First-principles data

With r2SCAN+U, we obtain for MgV3O8 (P21/c) (remark: the magnetic order is undecided) a largest local moment of 0.70 μB, a saturation magnetization of 0.08 T and a ferromagnetic stabilization energy relative to the lowest competing magnetic order of 0.0 meV per magnetic atom.

Calculations on Nb3Cl7 (Cmce) with a photodiode's simulation (drift-diffusion, with HSE06's gap and AMSET on r2SCAN's bands) yield a photodetector bandwidth of 0.04 GHz, a bandwidth × quantum efficiency of 0.04 GHz, a photocurrent density at saturation of 1.24 A/cm² and a QE at 355 nm of 100 %.

With r2SCANh, we obtain for Ga2Si3O8 (P-1) (no spin) a calculated energy band gap of 4.99 eV.

With phonons at Γ and the response to a field (r2SCAN+rVV10), we obtain for ReTeSe (F-43m) a DC dielectric constant specified in the AMSET settings of 17.2 and an effective PO phonon energy ħω_PO of 23 meV.

With r2SCAN, we obtain for LaGaBi2 (P6/mmm) a density of 8.75 g/cm³, an E_compound − E_competing phases of -11 meV atom⁻¹, a cohesive energy per atom of 3.51 eV/atom and a N(EF) of 0.27 per eV per atom.

With HSE06, on the structure from r2SCAN+U, we obtain for BaSrNiWO6 (F-43m) an optical dielectric constant of 4.44.

With r2SCAN, we obtain for La3Re2O10 (C2/m) a bulk modulus B0 of 133 GPa.

Calculations on SrCa2O3 (P-3m1) with r2SCAN0 yield a calculated smallest direct gap of 6.40 eV, a density of 4.06 g/cm³ and an E_compound − E_competing phases of 25 meV atom⁻¹.

With r2SCAN, we obtain for LaRhO3 (Pnma) an elastic shear modulus of 63 GPa and an E of 171 GPa.

Calculations on Ba2Mo3O10 (C2/m) with r2SCANh yield a formation energy per atom of -2.51 eV/atom.

With r2SCAN+rVV10, we obtain for MgHgGe2P4 (I-4) a density of 4.67 g/cm³, an E_compound − E_competing phases of 48 meV atom⁻¹ and a cohesive energy per atom of 3.31 eV/atom.

Calculations on the (0001) surface of Ba4Nb2O9 (P63/m) with r2SCAN yield an ionization potential of 3.40 eV.

Calculations on MgSb3O6 (R-3) with r2SCAN+rVV10 yield a density of 5.95 g/cm³, an E_compound − E_competing phases of 231 meV atom⁻¹, a cohesive energy per atom of 4.34 eV/atom and a N(EF) of 0.32 per eV per atom.

Calculations on Ca3Fe2Re2O12 (P1) with r2SCAN yield a Λ50 at 300 K (phonon BTE, r2SCAN) of 26.2 nm and a 4ph scattering rate Γ_4ph normalised by the total rate for heat-carrying modes at 300 K (BTE with r2SCAN force constants) of 4.9 %.

Calculations on Y4PtTe (Pnma) with r2SCAN yield a bulk modulus B0 of 63 GPa.

Calculations on Mo2Fe3Si (R-3m) with OFR2 (remark: the magnetic order is undecided) yield a largest local moment of 1.79 μB, a saturation magnetization of 0.00 T, a Fermi-level spin polarization magnitude of 0.00 % and a ferromagnetic stabilization energy relative to the lowest competing magnetic order of -1 meV per magnetic atom.

With HSE06, we obtain for BaGeTeO6 (P-6c2) a calculated smallest direct gap of 5.32 eV.

Calculations on Ba3In (P63/m) with PBEsol yield a density of 4.95 g/cm³, an E_compound − E_competing phases of -13 meV atom⁻¹ and a N(EF) of 0.68 per eV per atom.

Calculations on La3SiSb (Cmmm) with r2SCAN+rVV10 yield a formation energy per atom of -0.98 eV/atom.

Calculations on CoRu3 (Cmmm) with r2SCAN yield a formation energy per atom of 0.25 eV/atom.

With Boltzmann equation in the hybrid HSE06, with Ge's mass set to 28.1, we obtain for β-Ge3N4 (P63/m) (temperature: 300, mass of: Ge, mass: 28.1) an orientationally averaged κph at T = 300 K from the BTE with HSE06 force constants and an artificial mass for one element of 86.52 W m-1 K-1, a lattice thermal conductivity along the most conductive direction at 300 K from the Boltzmann transport equation (HSE06, atomic mass of one element changed) of 146.28 W m-1 K-1, a lattice thermal conductivity along the least conductive direction at 300 K (BTE, HSE06, atomic mass of one element changed) of 56.65 W m-1 K-1, a HSE06 BTE anisotropy factor of κ_lat (max/min over directions) at T = 300 K with the mass of one atomic species changed of 2.58, an isotopically pure κ_lat at 300 K (orientational average, phonon BTE, HSE06, mass substitution on one element) of 92.31 W m-1 K-1 and a mean frequency-normalised phonon broadening at 300 K from HSE06 Boltzmann transport with one element's atomic mass artificially changed of 0.34 %.

Calculations on a (011) slab of Sr4GeN4 (C2/c) with r2SCAN (remark: perhaps lowered by a distortion) yield a surface energy per unit area of 0.72 J/m2.

Calculations on La4As3S (Cmmm) with PBEsol yield a resistivity of a square wire of width 8 nm at 300 K of 46.5 μΩ·cm.

Calculations on BaIBr (Pnma) with r2SCAN+rVV10 yield a density of 5.16 g/cm³, an E_compound − E_competing phases of -46 meV atom⁻¹ and a cohesive energy per atom of 4.09 eV/atom. In the lab, BaIBr (Pnma) shows a density of 5.2 g/cm³ (single crystal, Eu-doped).